Calculated properties

At the PBEsol level, the (100) surface of TiGaSb (Fdd2) (5.3 Å film) shows an electronic DOS in a window of about ±0.2 eV centered on the Fermi energy of 0.790 states/eV per atom.
According to PET-OMat-S (machine-learned potential), Ni₂GeSi (Pmc2₁, #26) has a modulus of rigidity (Hill average) of 55.95 GPa and a Young's modulus (Voigt–Reuss–Hill average) of 149.0 GPa.
At the PBE level, the (010) surface of VCoSi (Pnma, #62) (5.3 Å film) shows a work function Φ of 4.67 eV.
At the PBE level, a neutral N interstitial in Ni2Zn3Si (Fd-3m) (24-atom cell, from the pure elements) shows an E_form of 2.19 eV.
According to PBEsol, CsRbSnClI5 (Imm2) (remark: doubtful: the cell and its end members may not have kept one structure) has a ΔH_mix relative to Cs₂SnClI₅ (I4mm) and Rb₂SnClI₅ (I4mm) of 0.386 meV/atom.
According to SevenNet-0 (machine-learned potential), HfTiCSi (Pmn21) (remark: doubtful: it relaxed to a cell whose proportions differ from the given one's by over 8%; without LO-TO splitting) has an ω_max(Γ) of 564 cm⁻¹.
At the PBEsol level, the (100) surface of WTiO₄ (Pmma, #51) (7.9 Å film) shows a mean NN distance of 1.863 Å, a distance between the top and bottom atomic planes of the slab of 6.972 Å and a minimum nearest-neighbour distance of 1.778 Å.
At the PBE level, Zn substituting for Ga in ScInGaAlS6 (R3) (1 in 4) (remark: doubtful) shows a net spin magnetic moment per cell of 0.195 μB and a largest atomic spin magnetic moment of 0.016 μB.
At the PBEsol level, a neutral As-on-In antisite in InGaAlAs3 (P3m1) (24-atom cell, from the pure elements) shows an E_form of 1.42 eV.
According to PBE+U, HfTiVMoO₈ (P2, #3) has a magnetic moment of 0.22 μB/atom.
According to PBEsol, Ir₃Te₂Se₄ (Cm, #8) has a mean atomic volume of 20.4 Å³ per atom.
According to PBE, V_{Zr}× in C15 ZrZn₂ (24-atom cell) has a mean radial displacement of the defect's first coordination shell (positive outward) of -0.023 Å and a maximum atomic displacement in the host lattice of 0.207 Å.
According to vdW-DF-cx, Hg substituting for Zn (next to 4 S) in Zn5S4Se (I-4) (1 in 15) has a calculated largest eigenvalue gap in the neighborhood of the Fermi level of 1.711 eV and a calculated highest occupied to lowest unoccupied eigenvalue gap of 1.711 eV.
At the PBE level, K4AgAuBi2 (C2/m) shows a mean atomic volume of 36.7 Å³ per atom.
According to PET-OMat-S (machine-learned potential), V_{Se}× (site 4 of 6) in HfSnPtSe₆ (P3m1, #156) (36-atom cell, from the pure elements) (remark: doubtful: it includes the strain energy of another functional's geometry) has an E_form of 3.39 eV.
According to PET-OMat-S (machine-learned potential), Nb4W2TaMo3 (Amm2) has a mean atomic volume of 17.0 Å³ per atom.
According to LDA, ZnGeO₃ (C2/m, #12) has a mean atomic volume of 10.1 Å³ per atom.
According to PBE+D3(BJ), Sb_{Se} in ZrSe₂ (P-3m1, #164) (under +0.75% of biaxial strain in the (0001) plane, 1 in 18) has a calculated highest occupied to lowest unoccupied eigenvalue gap of 0.000 eV.
At the PBEsol level, the (100) surface of GeSiO₄ (Pmn2₁, #31) (7.0 Å film) shows a surface energy per unit area of 2.53 J/m2.
According to r²SCAN, L10 PdPt (P4/mmm) (remark: doubtful) has an electronic DOS in a window of about ±0.4 eV centered on the Fermi energy of 1.489 states/eV per atom.
According to PBEsol, Cuᵢ× in Cs₂HF (R-3m, #166) (28-atom cell) (remark: doubtful: the moment doesn't fit the electron count, so bands are partly filled on this k-mesh) has a net spin magnetic moment per cell of 0.852 μB and a largest atomic spin magnetic moment of 0.025 μB.
Measurements on Se (P3121) find a band gap of 1.8 eV (298 K). At the r2SCAN+D3(BJ) level, Se (P3₁21, #152) shows a calculated largest eigenvalue gap in the neighborhood of the Fermi level of 0.673 eV and a calculated highest occupied to lowest unoccupied eigenvalue gap of 0.673 eV.
According to r2SCAN+rVV10, a 2D form of SbGaSe₂Te (C2/m, #12) (2 layers) has an ionization potential (IP) of 5.21 eV.
According to SCAN, As_{Ge} (next to 1 Ge and 3 Si) in Ge₃Si (P6₃mc, #186) (under -1.6% of biaxial strain in the (0001) plane, 1 in 24) (remark: doubtful: it includes the strain energy of another functional's geometry) has a ΔE_sub of 0.62 eV.
According to PBEsol, Au (Fm-3m, #225) has an electronic DOS in a window of about ±0.2 eV centered on the Fermi energy of 0.292 states/eV per atom and a ⟨v_F⟩ of 13.22 10⁵ m/s.
According to PBE, Bi_{Nb} (next to 6 N) in Ta₂Nb₂CN₃ (P3m1, #156) (12.5% Bi) has an electronic DOS in a window of about ±0.4 eV centered on the Fermi energy of 0.380 states/eV per atom.
At the PBEsol level, the (001) surface of ZrVP (Pnma) (15.6 Å film) shows an electronic DOS in a window of about ±0.2 eV centered on the Fermi energy of 0.670 states/eV per atom.
According to RPBE, Ge_{Al} (site 2 of 3) in Be₂Al₃GaO₈ (Pm, #6) (1 in 9) has a calculated largest eigenvalue gap in the neighborhood of the Fermi level of 2.988 eV and a calculated highest occupied to lowest unoccupied eigenvalue gap of 0.000 eV.
According to r2SCAN+rVV10, Zn₂Ni₂TiSiO₈ (Imm2, #44) has a magnetic moment of 0.29 μB/atom.
At the HSE06 level, a 2D form of CoNiBr₄ (C2/m, #12) (2 layers) shows an electron affinity χ of 4.56 eV.
According to PBE+D4, β-InSe (P6₃/mmc, #194) has a mean atomic volume of 29.7 Å³ per atom.
According to PBE0@PBE, a 2D form of Bi₂Te₂Se (R-3m, #166) (1 layer) has an ionization potential (IP) of 6.00 eV.